First-principles data

compound; space group; theory; result
Ta4MnCo; I422, no. 97; DFT-r2SCAN; "interband part of Im ε(ω) at a photon energy of 3 eV 20; interband part of Im ε(ω) at a photon energy of 5 eV 11"
LuCu4Al; Cmmm, no. 65; DFT-r2SCAN; "interband part of Im ε(ω) at a photon energy of 0.5 eV 69; interband part of Im ε(ω) at a photon energy of 0.75 eV 41; interband part of Im ε(ω) at a photon energy of 1 eV 25; interband part of Im ε(ω) at a photon energy of 1.25 eV 20; interband part of Im ε(ω) at a photon energy of 1.5 eV 13; interband part of Im ε(ω) at a photon energy of 2 eV 6.3"
MgZr4InN2; P-6m2, no. 187; DFT-r2SCAN; "interband part of Im ε(ω) at a photon energy of 0.5 eV 52; interband part of Im ε(ω) at a photon energy of 0.75 eV 42; interband part of Im ε(ω) at a photon energy of 1 eV 32; interband part of Im ε(ω) at a photon energy of 1.25 eV 30; interband part of Im ε(ω) at a photon energy of 1.5 eV 22; interband part of Im ε(ω) at a photon energy of 2 eV 18"
Ru2TaGe; I4/mmm, no. 139; DFT-r2SCAN; "interband part of Im ε(ω) at a photon energy of 3 eV 35; interband part of Im ε(ω) at a photon energy of 5 eV 16"
BaAg2Al; R-3m, no. 166; DFT-r2SCAN; "interband part of Im ε(ω) at a photon energy of 0.5 eV 38; interband part of Im ε(ω) at a photon energy of 0.75 eV 21; interband part of Im ε(ω) at a photon energy of 1 eV 17; interband part of Im ε(ω) at a photon energy of 1.25 eV 15; interband part of Im ε(ω) at a photon energy of 1.5 eV 15; interband part of Im ε(ω) at a photon energy of 2 eV 7.1"
Sr3Ag4Ga2; C2/m; DFT-r2SCAN; "interband part of Im ε(ω) at a photon energy of 3 eV 4.7; interband part of Im ε(ω) at a photon energy of 5 eV 4.3"
Mg5Sn2Ge2; Cmce; DFT-r2SCAN; "interband part of Im ε(ω) at a photon energy of 0.5 eV 48; interband part of Im ε(ω) at a photon energy of 0.75 eV 32; interband part of Im ε(ω) at a photon energy of 1 eV 25; interband part of Im ε(ω) at a photon energy of 1.25 eV 23; interband part of Im ε(ω) at a photon energy of 1.5 eV 35; interband part of Im ε(ω) at a photon energy of 2 eV 35"
MoNi9Ga2; P4/mmm, no. 123; DFT-r2SCAN; "interband part of Im ε(ω) at a photon energy of 0.5 eV 68; interband part of Im ε(ω) at a photon energy of 0.75 eV 67; interband part of Im ε(ω) at a photon energy of 1 eV 70; interband part of Im ε(ω) at a photon energy of 1.25 eV 68; interband part of Im ε(ω) at a photon energy of 1.5 eV 52; interband part of Im ε(ω) at a photon energy of 2 eV 32"